{"compound": "bond-breaking step CO₂* → CO* + O* on oxygen-precovered molybdenum (110), 6.2 O nm⁻²", "system": "slab area 1.12 × 10⁻¹⁴ cm² per cell", "method": "RPBE//rev-vdW-DF2", "remark": "the layer rearranges into a higher form than its reference, and a lower one may exist; any barrier to entering the layer is left out", "E_TS relative to the gas-phase reactant [eV]": 0.35}